Calculated properties

| crystal | space group | system | functional | remark | result |
|---|---|---|---|---|---|
| titanium(III) nitride | #225 | free-standing (100) nanofilm (thickness 0.64 nm), slab of 3 atomic layers, ordered Cl adlayer (5.6 atoms/nm²) on the top surface, 300 K, transport along [011] | r2SCAN | not checked against measurements | ballistic Landauer conductance per unit width at μ − E$_{F}$ = -0.2 eV 7.13 G₀/nm; ballistic Landauer conductance per unit width at μ − E$_{F}$ = -0.1 eV 7.16 G₀/nm; ballistic Landauer conductance per unit width at μ − E$_{F}$ = +0.1 eV 7.66 G₀/nm; ballistic Landauer conductance per unit width at μ − E$_{F}$ = +0.2 eV 8.75 G₀/nm |
| free pair of neutral sodium and tin atoms | - | lowest electronic state found, relative to the separated-atom limit | scalar-relativistic ωB97M-V | not checked against measurements | pair potential V(r) at r = 0.6 Å 608.2 eV; pair potential V(r) at r = 0.7 Å 372.8 eV; pair potential V(r) at r = 0.8 Å 240.7 eV; pair potential V(r) at r = 0.9 Å 154.9 eV; pair potential V(r) at r = 1 Å 97.74 eV; pair potential V(r) at r = 1.1 Å 62.33 eV |
| InGaZnO$_{4}$ with an amorphous structure | - | O atom (bonded to 1 In, 1 Ga and 1 Zn; 3.11 Å from the defect) at interstitial H (charge -1; as H on metal; nearest metals Zn at 1.7 Å, Ga at 1.7 Å, Zn at 2.7 Å, Ga at 3.2 Å and Ga at 3.2 Å) | r2SCAN | such values missed their lab check; a learned potential made the glass; usually not the lowest form at this charge | oxygen-17 quadrupolar coupling C_Q 4.93 MHz; electric-field-gradient (EFG) asymmetry η 0.50 |
| gas-phase reaction HfCpCl3 + Si(OCH3)(OSiH3)3 → Hf(OSi(OSiH3)3)Cl3 + cyclo[CH(CH3)CHCHCHCH] | - | second reactant: a molecular model of a methoxy group; surface modeled: silica | ωB97M-V//ωB97X-D3(BJ) | another of the model's groups binds in the highest saddle, which may lie too low | Eckart-barrier tunneling enhancement factor at the highest saddle point at 100 °C 1.3; Eckart-barrier tunneling enhancement factor at the highest saddle point at 200 °C 1.2; Eckart-barrier tunneling enhancement factor at the highest saddle point at 300 °C 1.1; Eckart-barrier tunneling enhancement factor at the highest saddle point at 400 °C 1.1 |
| bare AlN(10-10) | - | F atom (bonded to W; F-W 1.87 Å) of intact adsorbed WF6, coverage 1.08 per nm² | HSE06 ΔSCF on r²SCAN+rVV10 geometries | its lab check passed, but had no case like this; partly dissociated, with a bond stretched by over 18%; at best metastable, as a reacted form is lower; less sure, as electrons probably drifted into a level that the hole pulls down | F 1s binding energy (referenced to the vacuum level of the adsorbate-free surface, calibrated to one measured line) 689.99 eV |
| amorphous Ga-Zn oxide (Ga:Zn = 1:5) | - | Zn atom (neighbours O at 1.89, 1.97 and 2.01 Å; nearest metal Zn at 2.58 Å; 2.1 Å from the defect) at an O vacancy (charge +1; the missing O was bonded to 4 Zn; nearest metals Zn at 1.6 Å, Zn at 2.1 Å, Zn at 2.7 Å, Zn at 2.7 Å and Ga at 3.2 Å) | LAK on r²SCAN geometries | not checked against measurements; a learned potential made the glass; the isotropic part lacks core polarization; this form is never the stable one in HSE06 | ⁶⁷Zn Fermi contact coupling constant 252 MHz; principal value of A(⁶⁷Zn) with the smallest magnitude 239 MHz; zinc-67 principal hyperfine parameter A of intermediate magnitude 240 MHz; principal value of A(⁶⁷Zn) with the largest magnitude 276 MHz |
| free pair of neutral beryllium and zirconium atoms | - | lowest state found, V(r)/(Z_1Z_2e²/4πε_0r) | scalar-relativistic r²SCAN | not checked against measurements | screening function φ(0.1 Å) 0.476; screening function φ(0.125 Å) 0.410; screening function φ(0.15 Å) 0.356; screening function φ(0.2 Å) 0.276; screening function φ(0.25 Å) 0.223; screening function φ(0.3 Å) 0.184 |
| single Ir atom inserted into an organosilicate glass network (SiCOH) with a 2:3 ratio of methyl groups to Si atoms | - | +1 charge state, average over supercells | r²SCAN+rVV10 on r²SCAN geometries | not checked against measurements; the glass is a bond-switching model; a saddle is unconfirmed; a lower path may be missing | migration barrier over 10 Å from the lowest-energy site 3.23 eV |
| Ta-for-Mo substitution in a suspended 2H Janus MoSSe monolayer | - | - | HSE06 | - | stable charge state at midgap Fermi level -1 e; maximum stable charge state 0.00 e; lowest accessible stable charge state q -1 e |
| dehydrated a-SiO$_{2}$ surface carrying free OH groups (1.4 per nm²) alongside strained, exposed Si atoms | - | N atom (bonded to H and 2 Si, and to Si of the surface) of intact adsorbed SiMe3(NHSiMe3), surface concentration Γ = 0.69 nm⁻² | r²SCAN on r²SCAN+rVV10 geometries | one small patch, and a learned potential made the glass; the surface is metastable, as it has a lower form | ground-state q$_{Bader}$(N) -1.99 e; Bader charge of N with the core hole (hole charge included) -1.59 e; adsorbate Bader electron gain in the core-hole state (overstates charge transfer) 0.15 |
| adsorbed AlCl on Al-terminated Al$_{3}$Ta(110) | - | - | RPBE//rev-vdW-DF2 | the same calculation in rev-vdW-DF2 missed its lab check; some starts fell apart, so it may be short-lived | surface binding energy of the adsorbate, E$_{b}$ (negative if bound) -1.16 eV; ΔE$_{f}$ (vs. Al(s), HCl(g), H$_{2}$(g)) -0.82 eV |
| amorphous indium gallium zinc oxide with an atomic ratio of In:Ga:Zn = 1:1:4 | - | O atom (bonded to 1 Ga and 2 Zn; 2.46 Å from the defect) at interstitial H (charge -1; as H on metal; nearest metals Ga at 1.5 Å, Ga at 2.3 Å, Zn at 2.5 Å, Zn at 3.0 Å and Ga at 3.1 Å) | r2SCAN | not checked against measurements; a learned potential made the glass; usually not the lowest form at this charge; without the cell's charged background, about 0.2 eV higher per unit of positive charge; with the core hole its sign may differ | initial-state O 1s binding energy relative to the average for oxygen in the defect-free film -0.34 eV; initial-state O 1s core-level shift (CLS) from the same atom's binding energy in the pristine structure 0.00 eV |
| gaseous cyclo[C(CH3)CH2CH2CH2CH] | - | 10 Pa partial pressure, N$_{2}$ buffer gas at 100 Pa | unimolecular rate theory on ωB97M-V//PBE0-D3(BJ) | this method missed its lab check on main-group rates; faster routes may be missing | log10(total rate constant/s⁻¹) for single-step unimolecular thermal decomposition at 100 °C -22.3; log10(total rate constant/s⁻¹) for single-step unimolecular thermal decomposition at 200 °C -14.8; log10(total rate constant/s⁻¹) for single-step unimolecular thermal decomposition at 300 °C -10.0; log10(total rate constant/s⁻¹) for single-step unimolecular thermal decomposition at 400 °C -6.6; T at which k$_{uni}$,tot = 0.01 s⁻¹ (one-step decomposition) 605 °C |
| rock-salt-structured MgO with Mg-site Be substitution (6 in 16 f.u.) | - | one quasirandom arrangement, vanishing stress tensor, sp. gr. P1, pseudocubic directions labeled so that a ≤ b ≤ c | PBEsol | the same calculation in PBEsol on the r2SCAN+rVV10 structure missed its lab check; the rock-salt cell is probably only metastable; the rock-salt cell is far from its ideal form | optical dielectric constant along the a axis 3.09; high-frequency dielectric constant along b 3.11; optical dielectric constant along the c axis 3.08 |
| polar orthorhombic (Pca21) Hf0.5Zr0.5O2 with N on 3.12% of the anion sites and compensating vacancies on 1.56% of the O sites | - | stress-free, one quasi-random Hf16Zr16O61N2 cell | r²SCAN+rVV10 | not checked against measurements | arithmetic mean of the Voigt and Reuss bulk moduli 224 GPa; Hill-averaged shear modulus 110 GPa |
| O_N in the TaN(001)–m-HfO$_{2}$(001)–TaN(001) capacitor stack | - | outermost electrode layer at interface 1, site coordinated by 5 Ta, 7.5×10¹³ cm⁻² | PBEsol | one site in one model; not checked against measurements | formation energy with E$_{F}$ at the electrode Fermi level, relative to O$_{2}$ and N$_{2}$ molecules -1.25 eV |